DFT results

We ran HSE06 on monoclinic CaS₂ (space group C2/c, no. 15) and found that its calculated density is 2.573 g/cc, its mean nearest-neighbor separation is 2.358 Å, its lattice parameter a is 8.838 Å, its cell length b is 4.345 Å, its c-axis length is 8.038 Å and its lattice angle β of the conventional cell is 119.4 degrees.
We ran r2SCAN on orthorhombic Y₄SiGeSe₂ (space group Cmmm, no. 65) and found that its calculated density is 5.185 g/cc, its mean nearest-neighbor separation is 2.898 Å, its lattice parameter a is 8.239 Å, its cell length b is 11.60 Å, its c-axis length is 4.117 Å and its mean distance between the selenium site and the 6 closest atoms is 2.908 Å.